clean (110) surface of rutile-phase SnO2 following HBr adsorption to a coverage of 7.0 molecules/nm², periodic surface cell, 1.29 nm² in area; r²SCAN+rVV10 (remark: a rebuilt layer, which a real surface needn't reach; sensitive to the slab's thickness); mean Bader charge (added Br held by hydrogen bonds alone): -0.60 e